According to r²SCAN, Ta2W2Ru [I4/mmm] has a shortest W–W bond length of 2.73 angstrom and a shortest Ta–Ru distance of 2.75 angstrom.
At the r²SCAN level, Sc4CoCu2Zn [R-3m] shows an absorption cross section per particle volume (C_abs/V) for a small sphere immersed in water, 400 to 700 nm of 21 μm²/μm³ and an absorption cross section per particle volume (C_abs/V) for a small sphere immersed in water, 700 to 1350 nm of 9.5 μm²/μm³.
According to r2SCAN+rVV10, C6H24B2CrN2 [C2/c] has a net magnetization of 0.00 Bohr magnetons per atom.
At the r2SCAN+SOC level, trigonal Ga1 Si1 Te3 [P-31m] shows a valence-band spin splitting Δv of 0.00 meV, a valence-band linear Rashba/Dresselhaus spin-splitting coefficient of 0.00 eV Å, a SOC-induced conduction-band spin splitting of 0.00 meV and a spin-splitting coefficient αCB of 0.00 eV Å.
At the r2SCAN shifted to the HSE06 gap level, monoclinic Ba2 O6 Sr1 U1 [P2_1/c] shows a photon energy at which the direct absorption coefficient reaches 1 μm⁻¹ of 4.77 eV, a calculated absorption onset relative to the band gap of 0.61 eV, a photon energy at which the direct absorption coefficient reaches 10 μm⁻¹ of 5.19 eV, a direct absorption coefficient at 589 nm of 0.00 per μm and a photovoltaic efficiency limit of a 0.5 μm film from direct optical transitions of 0.0 %.
At the r²SCAN level, Ca4GeN4 [P-1] shows a shear elastic modulus of 44.7 GPa, a modulus of elasticity in tension of 116 GPa, a Poisson's ratio of 0.30, a ρ of 3.51 g/cc, a bulk modulus of 95.3 GPa and a Ranganathan–Ostoja-Starzewski anisotropy index of 1.9.
According to r²SCAN, tetragonal Au5 Cu1 [P4/mmm] has an absorption cross section per particle volume (C_abs/V) for a small sphere immersed in water, 400 to 700 nm of 32 μm²/μm³ and an absorption cross section per particle volume (C_abs/V) for a small sphere immersed in water, 700 to 1350 nm of 0.92 μm²/μm³.
According to r²SCAN, Mn2CoSb [Imm2] has an electronic density of states N(EF) with SO coupling of 0.58 per eV per atom.